First-principles data

DFT-r2SCAN predicts that an O atom (bonded to 3 In and 1 Ga at 1.89 to 2.45 Å) in amorphous indium-gallium oxide (3:1 In:Ga) (quenched structure 4, no defects) (remark: such values missed their lab check; a learned potential made the glass) has an oxygen-17 quadrupolar coupling C_Q of 3.71 MHz and an asymmetry parameter η of the electric field gradient tensor of 0.14.
HSE06 on r²SCAN geometries predicts that an In atom (neighbours O at 2.16, 2.20, 2.34, 2.44 and 2.47 Å; nearest metal Ga at 3.06 Å; 2.06 Å from the defect) with the most spin in its sphere at an O vacancy (charge +1; the missing O was bonded to 1 In and 3 Zn; nearest metals In at 2.1 Å, Zn at 2.1 Å, Zn at 2.4 Å, Zn at 3.0 Å and Zn at 3.1 Å) in a-InGaZnO4 at a low density of 4.75 g/cm³ (remark: not checked against measurements; a learned potential made the glass; it may ionize in a larger cell; this method's Ga and In couplings were 30 to 70% too small in two measured radicals; the isotropic part lacks core polarization; this form is never the stable one in HSE06) has an isotropic hyperfine constant A_iso of ¹¹⁵In of 5522 MHz, a smallest-magnitude eigenvalue of the In-115 hyperfine matrix of 5465 MHz, an intermediate-magnitude principal value of the ¹¹⁵In hyperfine tensor of 5467 MHz and a largest-magnitude principal value of the ¹¹⁵In hyperfine tensor of 5635 MHz.
a mean-field microkinetic model on r²SCAN+rVV10//rev-vdW-DF2 (worse than guessing on published processes) gives thermally activated (plasma-free) ALD of RhAl on RhAl(110) exposing both Al and Rh, exposures in the order Rh(CH2CHCH2)(CO)2, Al(CH3)3, H2 (doses: 10 Pa for 2 s then 100 Pa for 10 s then 100 Pa for 10 s, with 5 s purges) (remark: this model missed its lab check; the model has no sink for the precursor's carbon, so any that stays limits growth; self-limited growth, off the film's composition, with solid Al2O3 favoured) a net growth per cycle (GPC) of Al at 200 °C of 0.75 atoms/nm² and a net growth per cycle (GPC) of Rh at 200 °C of 3.1 atoms/nm².
DFT-r2SCAN gives an In atom (bonded to 5 O and 1 H; to 5 O without the defect; 1.90 Å from the defect) at interstitial H (charge -1; as H on metal; nearest metals Zn at 1.8 Å, In at 1.9 Å, Zn at 2.8 Å, Ga at 3.0 Å and Zn at 3.2 Å) in amorphous In-Ga-Zn oxide (In:Ga:Zn = 1:2:1) (remark: such values missed their lab check, which had only other elements; a learned potential made the glass; usually not the lowest form at this charge; includes a lasting rearrangement of the glass) a ¹¹⁵In quadrupolar coupling constant C_Q of -198 MHz and an asymmetry parameter η of the electric field gradient tensor of 0.28.
CCSD(T)//PBE0-D3(BJ) predicts that the gas-phase reaction Zr(CH2tBu)Cl3 → ZrCl3 + CH2tBu (remark: not checked against measurements) has a bond dissociation enthalpy at 298 K of 284.1 kJ mol⁻¹.
binary-encounter-Bethe (BEB) theory on Hartree-Fock orbitals with an ωB97M-V threshold predicts that gaseous AlI2 (name: aluminium diiodide) (remark: not checked against measurements) has a k_ion (Maxwellian electrons, kBT = 2 eV) of 9.2e-16 m³/s, a k_ion (Maxwellian electrons, kBT = 3 eV) of 6.1e-15 m³/s, a k_ion (Maxwellian electrons, kBT = 5 eV) of 3.2e-14 m³/s and a k_ion (Maxwellian electrons, kBT = 10 eV) of 1.3e-13 m³/s.
r²SCAN+rVV10 predicts that the C2H5 adsorption complex on clean Cu(111) (associative (non-dissociative) adsorption at 1.14 nm⁻²) has a shortest adsorbate–surface C–Cu distance of 2.19 Å, a largest C-C bond length change upon adsorption of 0.057 Å and a largest change in C-H bond length on adsorption of 0.027 Å.
DFT-r2SCAN gives Al0.75Sc0.25N (wurtzite), Si content 6.25% of cation sites, compensating cation vacancies 2.08% of cation sites ((0001) thin film under +1% biaxial strain, one quasirandom Al32Sc12Si3N48 supercell, monodomain state) (remark: not checked against measurements) an e33 of 2.43 C/m2, an e31 of -0.52 C/m2, an e15 of -0.19 C/m2 and a piezoelectric modulus e31,f of a laterally clamped film of -1.78 C/m2.
r²SCAN+rVV10 predicts that the etch step *IrCl2 + *Cl → IrCl3(g) (the Ir is an adatom, and takes Cl from the terrace) on Ir(111) with its terrace covered by 5.9 Cl per nm² (A = 1.02 nm² per surface cell) has a zero-point energy correction to the barrier height of -0.01 eV.
rev-vdW-DF2 predicts that the dissociation of adsorbed SiBr3N(CH3)2 into adsorbed N(CH3)2 and SiBr3 on the Si-terminated (112) surface of tetragonal WSi2 (remark: not checked against measurements) has a reaction energy E_rxn, non-interacting separate adsorbates of -1.05 eV.
B3LYP-D4/C-PCM gives the second transition state in the aqueous cleavage of the Si-Si bond of Si(SiH3)F2-SiH3 (a cluster model of silicon) by HF with HCl (3 further explicit waters, etchant at 1 mol/L, its parts already together, associative path; at this point: Si-Si breaks and H transfer) a Si–Si distance to the leaving group of 3.004 Å and an imaginary frequency magnitude of 114 cm⁻¹.
CCSD(T)//ωB97X-D3(BJ) predicts that dissociative ionization of gaseous CH2FCN to CH2F⁺ + CN + 2e⁻ by electron impact (parent molecule: fluoroacetonitrile) has a 0 K thermochemical limit for the reaction of 13.91 eV.